Calculated properties

HSE gives V_O–N complex near the a-Al2O3/a-In3GaZn2O8 interface (z = 2.6 Å into amorphous In3GaZn2O8, with z = 0 at interface 1) (remark: one site in one model) a net spin moment, q = -1 of 0.00 μB, a shortest bond distance from the N atom, to a neighbouring Zn, charge state -1 of 1.899 Å and a q_IAO(N), charge state -1 of -1.12 e.

HSE gives a regular C-C bond with added O near the interface of SiO2 on the polar faces of 4H-SiC (model 4) (1.1 Å into the 4H-SiC from interface 1, the Si face, (0001), of 4H-SiC against SiO2) (remark: one site in one model; the passivant doesn't stay bonded at the defect; the defect moves or rebonds away from this site) a net spin moment, q = +2 of 0.00 μB, a shortest bond distance from the O atom, to a neighbouring Si, charge state +2 of 1.779 Å and a q_IAO(O), charge state +2 of -0.80 e.

HSE predicts that interstitial H near the interface of pseudomorphic Al0.25Ga0.75N on GaN(0001) (2.7 Å into the GaN from interface 1, the Ga face, (0001), of GaN against Al0.25Ga0.75N, bonded to 1 N at charge +1, bonded to 3 Ga at charge -1) (remark: one site in one model) has a net spin moment, q = 0 of 1 μB, a q_IAO(H), charge state 0 of 0.05 e and a maximum on-site spin moment from Hirshfeld partitioning, on H, charge state 0 of 0.36 μB.

HSE predicts that substitutional Cl at the Se site in a freestanding 2H-WSe2 monolayer under a tensile biaxial strain of 4% (remark: a carrier spreads over the cell; such sites, shapes and spins missed their lab check) has a total magnetic moment (spin only) in charge state 0 of 1 μB, a shortest Cl–W bond length, charge state 0 of 2.50 Å and a Bader (QTAIM) charge of the Cl atom, q = 0 of -0.60 e.

HSE predicts that an adatom of Cl on free-standing monolayer 2H-WS2 (remark: such sites, shapes and spins missed their lab check) has a total magnetic moment (spin only) in charge state +1 of 0.0 μB, a shortest Cl–S bond length, charge state +1 of 2.00 Å, a h_Cl above the outer atomic plane (q = +1) of 1.89 Å, a Bader (QTAIM) charge of the Cl atom, q = +1 of -0.14 e, a total magnetic moment (spin only) in charge state 0 of 1 μB and a shortest Cl–S bond length, charge state 0 of 2.49 Å.

HSE predicts that a Si dangling bond (backed by three Si, a model of the Pb1 centre) with added Cl near the interface of SiO2 on Si(001) (0.7 Å into the Si from interface 2) (remark: one site in one model) has a net spin moment, q = 0 of 0.00 μB, a shortest bond distance from the Cl atom, to a neighbouring Si, charge state 0 of 2.06 Å and a q_IAO(Cl), charge state 0 of -0.27 e.

HSE gives interstitial Fe inside the layer in free-standing monolayer 2H-MoSe2 (remark: the same atoms are lower as another defect; such sites, shapes and spins missed their lab check) a total magnetic moment (spin only) in charge state +1 of 3 μB, a shortest Fe–Se bond length, charge state +1 of 2.26 Å, a h_Fe above the outer atomic plane (q = +1) of 0.07 Å, a Bader (QTAIM) charge of the Fe atom, q = +1 of 0.41 e, a total magnetic moment (spin only) in charge state 0 of 4 μB and a shortest Fe–Se bond length, charge state 0 of 2.25 Å.

HSE predicts that H interstitial near the amorphous Al2O3/amorphous InGaZnO4 interface (site in a-InGaZnO4 at 2.2 Å from interface no. 2, bound to 1 O in the +1 state and to 1 In in the -1 state) (remark: one site in one model) has a net spin moment, q = +1 of 0.00 μB, a shortest bond distance from the H atom, to a neighbouring O, charge state +1 of 0.988 Å and a q_IAO(H), charge state +1 of 0.38 e.

HSE gives the N adatom on the S side of free-standing monolayer Janus 2H-MoSSe (remark: the same atoms are lower as another defect; such sites, shapes and spins missed their lab check) a total magnetic moment (spin only) in charge state -1 of 0.0 μB, a shortest N–S bond length, charge state -1 of 1.47 Å, a h_N above the outer atomic plane (q = -1) of 1.50 Å and a Bader (QTAIM) charge of the N atom, q = -1 of -1.35 e.

HSE predicts that interstitial O near the interface of amorphous HfO2 on amorphous InGaZnO4 (1.4 Å into the amorphous InGaZnO4 from interface 1, bonded to 1 O at charge +2, bonded to 1 Ga + 3 Zn at charge -2) (remark: one site in one model; the defect moves or rebonds away from this site) has a net spin moment, q = -1 of 1 μB, a shortest bond distance from the O atom, to a neighbouring Ga, charge state -1 of 1.805 Å, a q_IAO(O), charge state -1 of -1.11 e and a maximum on-site spin moment from Hirshfeld partitioning, on O, charge state -1 of 0.60 μB.

HSE gives a Si dangling bond (backed by one Ge, one O and one Si) with B in place of the Si near the interface of HfO2/SiO2 on Si0.75Ge0.25(001) strained to Si (0.6 Å into the Si0.75Ge0.25 from interface 1, its upper (001) face against SiO2) (remark: one site in one model) a net spin moment, q = 0 of 0.00 μB, a shortest bond distance from the B atom, to a neighbouring O, charge state 0 of 1.354 Å and a q_IAO(B), charge state 0 of 0.05 e.

HSE gives substitutional Sn–S vacancy complex, with Sn at the Mo site, in freestanding monolayer 2H-MoS2 (remark: the spin is unsure; may be a broken-symmetry spin state; such sites, shapes and spins missed their lab check) a total magnetic moment (spin only) in charge state 0 of 0.0 μB.

HSE gives an O vacancy near the interface of amorphous Al2O3 on amorphous InGaZn4O7 (6.4 Å into the amorphous InGaZn4O7 from interface 1, at a site bonded to 1 Ga + 1 In + 2 Zn) (remark: one site in one model) a net spin moment, q = 0 of 0.00 μB and a R_min(Zn-Zn) across the vacancy (charge 0) of 3.06 Å.

HSE gives interstitial H near the interface of HfO2/SiO2 on Si0.5Ge0.5(001) strained to Si (0.3 Å into the Si0.5Ge0.5 from interface 1, the upper (001) face of Si0.5Ge0.5 against SiO2, bonded to 1 Ge + 1 Si at charge +1, bonded to 1 Si at charge -1) (remark: one site in one model) a net spin moment, q = +1 of 0.00 μB, a shortest bond distance from the H atom, to a neighbouring Si, charge state +1 of 1.591 Å and a q_IAO(H), charge state +1 of -0.15 e.

HSE gives missing N atom near the interface of a Si3N4 film on Si(001) (interface 1, depth 3.7 Å into a-Si3N4, 3 silicon neighbors) (remark: one site in one model) a net spin moment, q = +1 of 0.00 μB and a R_min(Si-Si) across the vacancy (charge +1) of 2.49 Å.

HSE predicts that O vacancy near the amorphous Al2O3/amorphous SiO2 interface (interface 1, depth 3.1 Å into a-SiO2, 2 silicon neighbors) (remark: one site in one model) has a net spin moment, q = +2 of 0.00 μB and a R_min(Si-Si) across the vacancy (charge +2) of 4.78 Å.

HSE gives a vacant O site with 2 of the surrounding O atoms replaced by 2 N near the SiO2/InGaZnO4 interface (both amorphous, model 2) (z = 2.3 Å into amorphous InGaZnO4, with z = 0 at interface 1) (remark: one site in one model; the defect moves or rebonds away from this site) a net spin moment, q = 0 of 0.00 μB.

HSE gives an O vacancy near the interface in HfO2/SiO2/Si(110) (within the amorphous HfO2 layer, at a distance of 1.5 Å from its first boundary with SiO2 (interface 2), site with 3 nearest-neighbor Hf) (remark: one site in one model) a net spin moment, q = 0 of 0.00 μB and a R_min(Hf-Hf) across the vacancy (charge 0) of 3.07 Å.

HSE predicts that O adatom defect on a suspended 1T-SnSe2 monolayer (remark: the same atoms are lower as another defect; such sites, shapes and spins missed their lab check) has a total magnetic moment (spin only) in charge state +2 of 0.0 μB, a shortest O–Se bond length, charge state +2 of 1.72 Å, a Bader (QTAIM) charge of the O atom, q = +2 of -1.12 e, a total magnetic moment (spin only) in charge state +1 of 1 μB, a shortest O–Se bond length, charge state +1 of 1.71 Å and a h_O above the outer atomic plane (q = +1) of 0.27 Å.

HSE predicts that V_O plus 2 N replacing 2 neighboring O, near the a-HfO2/a-In3GaZn2O8 heterointerface (z = 0.5 Å into amorphous In3GaZn2O8, with z = 0 at interface 1) (remark: one site in one model; the defect moves or rebonds away from this site) has a net spin moment, q = +3 of 1 μB and a maximum on-site spin moment from Hirshfeld partitioning, on N, charge state +3 of 0.48 μB.

HSE gives an N dangling bond (backed by two Si) near the interface of Si3N4 on the polar faces of GaN (3.4 Å inside the a-Si3N4 layer, measured from interface 2 with the N-face (000-1) of GaN) (remark: one site in one model) a net spin moment, q = 0 of 1 μB, a shortest bond distance from the N atom, to a neighbouring Si, charge state 0 of 1.74 Å, a q_IAO(N), charge state 0 of -0.82 e and a maximum on-site spin moment from Hirshfeld partitioning, on N, charge state 0 of 0.65 μB.

HSE predicts that V_O plus 2 N replacing 2 neighboring O, near the a-HfO2/a-InGaZn4O7 heterointerface (z = 0.2 Å into amorphous HfO2, with z = 0 at interface 1) (remark: one site in one model; the defect moves or rebonds away from this site) has a net spin moment, q = +3 of 1 μB and a maximum on-site spin moment from Hirshfeld partitioning, on N, charge state +3 of 0.44 μB.

HSE predicts that a Si dangling bond (backed by three Si) near the interface of ZrO2/SiO2 on Si(001) (0.6 Å into the Si from interface 1, the upper (001) face of Si against SiO2) (remark: one site in one model) has a net spin moment, q = 0 of 1 μB, a d(Si–Si), shortest bond of the Si atom, q = 0 of 2.348 Å, a q_IAO(Si), charge state 0 of -0.04 e and a maximum on-site spin moment from Hirshfeld partitioning, on Si, charge state 0 of 0.59 μB.

HSE predicts that a Ga dangling bond (backed by two As and one O) with Mg in place of the Ga near the interface of Al2O3 on Ga-terminated GaAs(001) (0.7 Å into GaAs from interface 1 (cation-terminated top (001) face of GaAs, in contact with Al2O3)) (remark: one site in one model; the defect moves or rebonds away from this site) has a net spin moment, q = +2 of 0.00 μB, a shortest bond distance from the Mg atom, to a neighbouring O, charge state +2 of 1.937 Å and a q_IAO(Mg), charge state +2 of 1.61 e.